formula	symmetry	theory	result
AuBr$_{2}$HRb$_{4}$	P2/m	r2SCAN+rVV10	number of 4p electrons per bromine atom in filled states 5.8; Br 4p-band center vs. VBM (occupied states) -2.09 eV
La2CuBi4	P-4m2	r2SCAN+rVV10	λ at the reflectance dip 580 nm; reflectance at the dip minimum 41 %
CuInSrTe$_{3}$	P2$_{1}$/m	r2SCAN+rVV10	first-order pressure coefficient of the electronic gap -7.5 meV/GPa; calculated derivative of the band gap with respect to ln V 0.29 eV; calculated slope of the minimum direct gap vs. ln(V/V$_{0}$) 0.18 eV; bulk modulus of elasticity 39.2 GPa
O$_{3}$TeY$_{3}$	R$\bar{3}$	r²SCAN	average atomic basin volume of yttrium from Bader analysis 16.5 Å³; average atomic basin volume of oxygen from Bader analysis 15.3 Å³; average atomic basin volume of tellurium from Bader analysis 39.6 Å³